DFT results

## SrIr5Zn7 (C2), neutral antisite iridium on the zinc sublattice (Ir(Zn)) (next to 4 Ir and 6 Zn), 26-atom cell, μ_i = μ_i(pure element)
DFT (r2SCAN) results
formation energy E_f: 1.4 eV

## KAlS2 (C2), neutral interstitial potassium (K(i)), 32-atom cell, μ_i = μ_i(pure element)
DFT (PBEsol) results
formation energy E_f: 0.4 eV